Zn on Ga's site next to a vacancy of As in zinc-blende GaAs [F-43m] (net spin 1 μB at charge +1 and 0 μB at charge 0, in a metastable form at charge 0) was studied in HISS (remark: one charge is never the lowest (negative U); one vibration describes it poorly; such barriers missed their lab check, and real ones can be far lower), where its ΔE_b for hole capture, q = 0 (classical, from potential energy curves along the configuration coordinate) equals 0.09 eV. The complex formed by Bi on a lattice site and S on a lattice site in α-Ge (net spin 0 μB at charge +1 and 1 μB at charge 0) was studied in DFT-HSE06 (remark: it has rearranged away from the named sites; one charge is never the lowest (negative U); the carrier changes its orbital on the way; from an extrapolated curve; such barriers missed their lab check, and real ones can be far lower), where its classical electron-capture energy barrier from the crossing of the configuration-coordinate curves, initial charge +1 equals 0.02 eV, its non-radiative electron-capture barrier by Marcus theory, starting from charge state +1 equals 0.03 eV, its ΔE_b for hole capture, q = 0 (classical, from potential energy curves along the configuration coordinate) equals 0.09 eV and its Marcus-theory energy barrier to hole capture, initial charge 0 equals 0.18 eV. Within HISS, the complex formed by Ga substituting for Al and a N-site vacancy in wurtzite AlN (net spin 1 μB at charge +2 and 0 μB at charge +1) (remark: such barriers missed their lab check, and real ones can be far lower) is found to have a ΔE_b for hole capture, q = +1 (classical, from potential energy curves along the configuration coordinate) of 0.01 eV and a Marcus-theory energy barrier to hole capture, initial charge +1 of 0.00 eV. A Ti-site vacancy in rutile (TiO2) (net spin 2 μB at charge 0 and 1 μB at charge -1) was studied in DFT-r2SCAN (remark: one charge is never the lowest (negative U); one vibration describes it poorly; depends on the cell's size; from an extrapolated curve; such barriers missed their lab check, and real ones can be far lower), where its classical electron-capture energy barrier from the crossing of the configuration-coordinate curves, initial charge 0 equals 0.01 eV and its non-radiative electron-capture barrier by Marcus theory, starting from charge state 0 equals 0.01 eV. Within DFT-r2SCAN, the complex formed by Zn substituting for In and interstitial H in bixbyite In2O3 (on the In site with 6 O neighbours at a mean 2.19 Å, net spin 1 μB at charge +1 and 0 μB at charge 0, in a metastable form at charge 0) (remark: the host also self-traps holes; from an extrapolated curve; such barriers missed their lab check, and real ones can be far lower) is found to have a ΔE_b for hole capture, q = 0 (classical, from potential energy curves along the configuration coordinate) of 0.04 eV and a Marcus-theory energy barrier to hole capture, initial charge 0 of 0.05 eV. Within DFT-HSE06, the complex formed by F substituting for O and Sn substituting for Si in low quartz (SiO2) (net spin 1 μB at charge 0 and 0 μB at charge -1, in a metastable form at charge -1) (remark: it has rearranged away from the named sites; such barriers missed their lab check, and real ones can be far lower) is found to have a classical electron-capture energy barrier from the crossing of the configuration-coordinate curves, initial charge 0 of 1.17 eV, a non-radiative electron-capture barrier by Marcus theory, starting from charge state 0 of 0.68 eV and a Marcus-theory energy barrier to hole capture, initial charge -1 of 1.97 eV. Within DFT-r2SCAN, the complex formed by an O-site vacancy and an O-site vacancy in m-HfO2 (on the O site with 3 Hf neighbours at a mean 2.08 Å and the O site with 3 Hf neighbours at a mean 2.08 Å, net spin 1 μB at charge +3 and 0 μB at charge +2) (remark: the pair isn't bound at some charges; the host also self-traps holes; such barriers missed their lab check, and real ones can be far lower) is found to have a ΔE_b for hole capture, q = +2 (classical, from potential energy curves along the configuration coordinate) of 1.25 eV and a Marcus-theory energy barrier to hole capture, initial charge +2 of 0.74 eV. Fe substituting for Zn in zinc-blende ZnSe (net spin 5 μB at charge +1 and 4 μB at charge 0) was studied in DD-r²SCAN (remark: such barriers missed their lab check, and real ones can be far lower), where its ΔE_b for hole capture, q = 0 (classical, from potential energy curves along the configuration coordinate) equals 0.11 eV and its Marcus-theory energy barrier to hole capture, initial charge 0 equals 0.10 eV. Within DD-r²SCAN, the complex formed by As substituting for N and a N-site vacancy in hexagonal GaN (net spin 1 μB at charge +2 and 0 μB at charge +1) (remark: one charge is never the lowest (negative U); from an extrapolated curve; such barriers missed their lab check, and real ones can be far lower) is found to have a ΔE_b for hole capture, q = +1 (classical, from potential energy curves along the configuration coordinate) of 0.00 eV. Within DFT-HSE06, B on Be's site in wurtzite BeO [P63mc] (net spin 0 μB at charge +1 and 1 μB at charge 0) (remark: one charge is never the lowest (negative U); one vibration describes it poorly; from an extrapolated curve; such barriers missed their lab check, and real ones can be far lower) is found to have a classical electron-capture energy barrier from the crossing of the configuration-coordinate curves, initial charge +1 of 0.48 eV, a non-radiative electron-capture barrier by Marcus theory, starting from charge state +1 of 0.32 eV and a Marcus-theory energy barrier to hole capture, initial charge 0 of 1.34 eV. Bi substituting for Y in C-type Y2O3 (on the Y site with 6 O neighbours at a mean 2.28 Å, net spin 1 μB at charge -3 and 0 μB at charge -4) was studied in HISS (remark: one charge is never the lowest (negative U); it has rearranged away from the named sites; the same atoms are lower as another defect; such barriers missed their lab check, and real ones can be far lower), where its classical electron-capture energy barrier from the crossing of the configuration-coordinate curves, initial charge -3 equals 0.07 eV and its non-radiative electron-capture barrier by Marcus theory, starting from charge state -3 equals 0.07 eV. Within HISS, the complex formed by Li substituting for Zn and Li substituting for Zn in ZnGaInO4 [P2/m] (with its cations ordered, net spin 0 μB at charge 0 and 1 μB at charge -1, in a metastable form at charge -1) (remark: one vibration describes it poorly; such barriers missed their lab check, and real ones can be far lower) is found to have a ΔE_b for hole capture, q = -1 (classical, from potential energy curves along the configuration coordinate) of 1.29 eV. Within DD-r²SCAN, As on Zn's site in wurtzite ZnO [P63mc] (net spin 1 μB at charge +2 and 0 μB at charge +1) (remark: one charge is never the lowest (negative U); one vibration describes it poorly; such barriers missed their lab check, and real ones can be far lower) is found to have a classical electron-capture energy barrier from the crossing of the configuration-coordinate curves, initial charge +2 of 0.09 eV, a non-radiative electron-capture barrier by Marcus theory, starting from charge state +2 of 0.02 eV and a Marcus-theory energy barrier to hole capture, initial charge +1 of 0.00 eV. Within DFT-HSE06, Pd substituting for Zr in monoclinic ZrO2 [P2_1/c] (net spin 0 μB at charge 0 and 1 μB at charge -1) (remark: the host also self-traps holes; such barriers missed their lab check, and real ones can be far lower) is found to have a ΔE_b for hole capture, q = -1 (classical, from potential energy curves along the configuration coordinate) of 0.30 eV and a Marcus-theory energy barrier to hole capture, initial charge -1 of 0.23 eV. Interstitial H next to interstitial O in 4H-SiC [P63mc] (net spin 1 μB at charge 0 and 0 μB at charge -1, in a metastable form at charge 0) was studied in DFT-r2SCAN (remark: one charge is never the lowest (negative U); such barriers missed their lab check, and real ones can be far lower), where its classical electron-capture energy barrier from the crossing of the configuration-coordinate curves, initial charge 0 equals 0.91 eV. Within DFT-HSE06, the complex formed by Bi on a lattice site and C on a lattice site in diamond cubic Si (net spin 0 μB at charge +1 and 1 μB at charge 0) (remark: from an extrapolated curve; such barriers missed their lab check, and real ones can be far lower) is found to have a classical electron-capture energy barrier from the crossing of the configuration-coordinate curves, initial charge +1 of 0.11 eV. The complex formed by As on a lattice site and interstitial H in C [Fd-3m] (net spin 0 μB at charge +2 and 1 μB at charge +1) was studied in DFT-r2SCAN (remark: the pair isn't bound at some charges; from an extrapolated curve; such barriers missed their lab check, and real ones can be far lower), where its classical electron-capture energy barrier from the crossing of the configuration-coordinate curves, initial charge +2 equals 0.70 eV. Within DFT-r2SCAN, N substituting for O in ZrSiO4 [I4_1/amd] (net spin 1 μB at charge +4 and 2 μB at charge +3) (remark: it has rearranged away from the named sites; the same atoms are lower as another defect; one charge is never the lowest (negative U); one vibration describes it poorly; from an extrapolated curve; such barriers missed their lab check, and real ones can be far lower) is found to have a ΔE_b for hole capture, q = +3 (classical, from potential energy curves along the configuration coordinate) of 1.49 eV. Zn on Sn's site in rutile SnO2 [P42/mnm] (net spin 3 μB at charge +1 and 2 μB at charge 0) was studied in HISS (remark: the same atoms are lower as another defect; from an extrapolated curve; such barriers missed their lab check, and real ones can be far lower), where its classical electron-capture energy barrier from the crossing of the configuration-coordinate curves, initial charge +1 equals 0.48 eV. Sc on La's site in hexagonal La2O3 [P-3m1] (net spin 1 μB at charge +1 and 0 μB at charge 0) was studied in DFT-HSE06 (remark: the host also self-traps holes; from an extrapolated curve; such barriers missed their lab check, and real ones can be far lower), where its ΔE_b for hole capture, q = 0 (classical, from potential energy curves along the configuration coordinate) equals 0.04 eV and its Marcus-theory energy barrier to hole capture, initial charge 0 equals 0.05 eV. Within DFT-r2SCAN, Ag substituting for Mg in rock-salt MgO (net spin 2 μB at charge +1 and 1 μB at charge 0) (remark: from an extrapolated curve; such barriers missed their lab check, and real ones can be far lower) is found to have a ΔE_b for hole capture, q = 0 (classical, from potential energy curves along the configuration coordinate) of 0.01 eV. Within DFT-r2SCAN, the complex formed by Hf substituting for Si and a N-site vacancy in beta-Si3N4 [P6_3/m] (on the N site with 3 Si neighbours at a mean 1.73 Å, net spin 1 μB at charge +2 and 0 μB at charge +1) (remark: one charge is never the lowest (negative U); one vibration describes it poorly; one charge would lose its carrier to a band; such barriers missed their lab check, and real ones can be far lower) is found to have a ΔE_b for hole capture, q = +1 (classical, from potential energy curves along the configuration coordinate) of 0.65 eV. Within DFT-r2SCAN, Ge substituting for Al in zinc-blende AlAs (net spin 0 μB at charge +1 and 1 μB at charge 0) (remark: from an extrapolated curve; such barriers missed their lab check, and real ones can be far lower) is found to have a classical electron-capture energy barrier from the crossing of the configuration-coordinate curves, initial charge +1 of 0.00 eV. Within DFT-r2SCAN, a Hf-site vacancy in ordered Hf0.5Zr0.5O2 [Pc] (net spin 0 μB at charge -2 and 1 μB at charge -3, in a metastable form at charge -3) (remark: one charge is never the lowest (negative U); one vibration describes it poorly; from an extrapolated curve; such barriers missed their lab check, and real ones can be far lower) is found to have a classical electron-capture energy barrier from the crossing of the configuration-coordinate curves, initial charge -2 of 0.08 eV. Zn substituting for B in c-BN (net spin 2 μB at charge +1 and 1 μB at charge 0) was studied in DFT-r2SCAN (remark: one charge would lose its carrier to a band; the carrier changes its orbital on the way; depends on the cell's size; such barriers missed their lab check, and real ones can be far lower), where its ΔE_b for hole capture, q = 0 (classical, from potential energy curves along the configuration coordinate) equals 0.07 eV and its Marcus-theory energy barrier to hole capture, initial charge 0 equals 0.07 eV. Te on O's site in alpha-Al2O3 [R-3c] (net spin 0 μB at charge +6 and 1 μB at charge +5) was studied in HISS (remark: it has rearranged away from the named sites; the same atoms are lower as another defect; an unsure charge correction; such barriers missed their lab check, and real ones can be far lower), where its ΔE_b for hole capture, q = +5 (classical, from potential energy curves along the configuration coordinate) equals 0.02 eV and its Marcus-theory energy barrier to hole capture, initial charge +5 equals 0.00 eV. Within DFT-r2SCAN, Os substituting for Ti in tetragonal TiSrO3 [I4/mcm] (net spin 1 μB at charge -1 and 0 μB at charge -2) (remark: depends on the cell's size; may include a distortion of the host itself; from an extrapolated curve; such barriers missed their lab check, and real ones can be far lower) is found to have a ΔE_b for hole capture, q = -2 (classical, from potential energy curves along the configuration coordinate) of 1.98 eV. Be on Ga's site in β-Ga2O3 [C2/m] (on the Ga site with 4 O neighbours at a mean 1.84 Å, net spin 2 μB at charge +1 and 1 μB at charge 0) was studied in DFT-HSE06 (remark: the same atoms are lower as another defect; the host also self-traps holes; from an extrapolated curve; such barriers missed their lab check, and real ones can be far lower), where its ΔE_b for hole capture, q = 0 (classical, from potential energy curves along the configuration coordinate) equals 0.08 eV and its Marcus-theory energy barrier to hole capture, initial charge 0 equals 0.08 eV. Within DFT-HSE06, N on O's site in rhombohedral LaAlO3 [R-3c] (net spin 2 μB at charge +1 and 1 μB at charge 0) (remark: one charge is never the lowest (negative U); the spin is unsure; the carrier changes its orbital on the way; from an extrapolated curve; such barriers missed their lab check, and real ones can be far lower) is found to have a classical electron-capture energy barrier from the crossing of the configuration-coordinate curves, initial charge +1 of 2.20 eV.